Compound, Symmetry, Case, Method, Remark, Result, observed
monoclinic YScTaNbO8, No. 3, uniaxially strained by -1.2% along [001], LAK, -, average electron effective mass 2.16 m₀, -
triclinic TlInV2O8, No. 2, -, PBE+U, -, E_f -2.0 eV/atom, -
SrC2-II, -, uniaxially strained by -1% along [001], PBE, -, average electron effective mass 0.52 m₀, -
rhombohedral Co3NiSi8, No. 166, uniaxially strained by -2% along [1-100], PBE, -, avg. transverse strain ε_T 0.649 %, -
Ge2SSe, -, "sheet, +0.5% biaxial strain in its plane", PBE, doubtful: it relaxed to a cell whose proportions differ from the given one's by over 8%, strain energy 0.314 meV atom⁻¹; avg. in-plane σ_2D (tension > 0) 0.234 N/m, -
TaC, P-62m, -, PET-OMat-S (machine-learned potential), -, arithmetic mean of the Voigt and Reuss shear moduli 131.1 GPa; Young's modulus (Voigt–Reuss–Hill average) 336.8 GPa; C11 400.8 GPa; C12 192.1 GPa; C13 142.3 GPa; C33 607.7 GPa, "TaC (B1, Fm-3m): shear modulus = 220 GPa (300 K); TaC (Fm-3m): Young's modulus = 560 GPa"
tetragonal CuIn2PS2, No. 119, pressurized to 1.5 GPa, PBEsol, -, volume per atom 22 Å³ per atom, -
orthorhombic K3TaNb2O9, No. 38, "biaxial ε_∥ = +1.5%, (100) plane", PBEsol, -, strain energy 3.876 meV atom⁻¹; average in-plane stress (tensile positive) 3.228 GPa, -